Calculated properties

At the hybrid DFT (HSE06) level, Fe3Rh4Si (space group I4/mmm) shows a density of states within about 0.4 eV of the Fermi level of 0.270 states/eV per atom and a largest spin moment on one atom of 3.753 μB.

At the HSEsol level, Ni3Sb2 (space group Ibam) (cell parameters taken from Pd3Sb2) shows a calculated band gap of 0.00 eV.

According to hybrid DFT (HSE06), Ca2LiIn3Al4 (space group P-4m2) has a calculated band gap of 0.00 eV.

At the DFT (PBEsol) level, VTiSi4 (space group F222) shows a volume of 13.1 Å³ per atom.

At the DFT (PBEsol) level, BiGaTeO6 (space group P312) shows a lowest optical phonon at the zone centre (negative if imaginary) of 107.9 cm⁻¹, a mean electronic relative permittivity of 5.174, a long-wavelength refractive index (mean over directions) of 2.275 and a birefringence (extraordinary less ordinary index) of 0.012.

According to hybrid DFT (HSE06), Ag2HfTeO6 (space group Fm-3m) has an electron effective mass of 0.32 electron masses.

At the SCAN+rVV10 level, NbW3S7Te (space group P3m1) shows a density of states within about 0.4 eV of the Fermi level of 0.222 states/eV per atom.

At the TM level, Al2SSe2 (space group I41md) shows a volume of 26.3 Å³ per atom.

According to DFT (LDA), NiAu2 (space group Cmcm) (remark: doubtful) has a density of states within about 0.4 eV of the Fermi level of 1.148 states/eV per atom.

According to HISS, Mn2Au4Zn3 (space group C2/m) has a magnetic moment of 1.03 μB per atom.

According to hybrid DFT (HSE06), B7N4P3 (space group I-4m2) (uniaxial [100] strain of +3%) has a volume of 8.2 Å³ per atom.

At the r2SCAN+D3(BJ) level, C2H10N2O5 (space group P21212) (under 4 GPa pressure) shows an electron effective mass of 1.60 electron masses.